First-principles data

- Co4FeO5 in P-1, triclinic: r2SCAN meta-GGA largest spin moment on one atom 3.580 μB
- rutile-type F2V, biaxially strained by +1% in the (001) plane: HSE03 largest spin moment on one atom 2.732 μB
- I2Mn in C2/m, monoclinic, +3.6% [010] uniaxial strain, lateral dimensions fixed: DFT-LDA largest spin moment on one atom 4.184 μB, energy relative to the unstrained cell 6.841 meV/atom, uniaxial stress, positive in tension 1.880 GPa [experiment: unstrained I2Mn (trigonal, P-3m1): ordered moment = 4.6 μB (for Mn, 1.3 K)]
- PrOBr in P4/nmm, on the lattice of PrOCl: DFT (PBE) largest spin moment on one atom 1.903 μB
- Cd2MgMnS4 in Pm, monoclinic, +5.4% shear deformation between [100] and [001]: DFT (PBEsol) largest spin moment on one atom 4.236 μB, energy relative to the unstrained cell 3.085 meV/atom, shear stress 0.785 GPa
- Ba3Co2Ge4O14 in C2, monoclinic: r2SCAN meta-GGA largest spin moment on one atom 2.970 μB
- MnNiTe4Zn2 in Pmm2, orthorhombic, biaxially strained by +2% in the (001) plane: TASK largest spin moment on one atom 4.454 μB
- Cl4La3O4Pr in I4mm, tetragonal: DFT (PBE) largest spin moment on one atom 1.895 μB
- hexagonal Gd2O3, biaxially strained by +1% in the (0001) plane: WC+U largest spin moment on one atom 6.995 μB
- B6Co12La in R-3m, rhombohedral: DFT (PBE) largest spin moment on one atom 0.890 μB [experiment: ordered moment = 0.84 μB (for Co, 2 K, 18h site, conical structure, neutron diffraction)]
- BMn8Pd4 in Fd-3m, cubic: DFT (PBE) largest spin moment on one atom 3.810 μB
- CuCl2, sheet: DFT (PBE) largest spin moment on one atom 0.490 μB
- spinel MnO4Rh2: r2SCAN meta-GGA largest spin moment on one atom 3.941 μB
- Fe10Ge2Y in Immm, orthorhombic: DFT (PBE) largest spin moment on one atom 2.470 μB
- Mn2O7SiTe in Cm, monoclinic: DFT (PBEsol) largest spin moment on one atom 3.648 μB
- Gd3WC7 in Cmcm: PBE+U largest spin moment on one atom 6.990 μB
- As2NiZr2 in P63/mmc, hexagonal: DFT (PBE) largest spin moment on one atom 0.000 μB
- CrMo3N4 in C2/m, monoclinic, +0.5% uniaxial deformation along [0001]: HSE06 hybrid DFT largest spin moment on one atom 2.260 μB
- I3LiNiO9 in P-1, triclinic: r2SCAN meta-GGA largest spin moment on one atom 1.700 μB
- LaYCr2O6 in P4/mmm, on the lattice of LaYTi2O6: DFT (PBE) largest spin moment on one atom 2.664 μB
- KCr3O8 in C2/m, spins ferromagnetic: PBE0 largest spin moment on one atom 2.785 μB
- B2Ba3Mn3O12 in P-62m, hexagonal: PBE+U largest spin moment on one atom 3.240 μB
- Bi2MnSe2Te2 in R3m, rhombohedral, biaxially strained by -2% in the (0001) plane: DFT-LDA largest spin moment on one atom 4.598 μB
- Fe2Pt3 in R-3m, rhombohedral, FM state: DFT-LDA largest spin moment on one atom 0.001 μB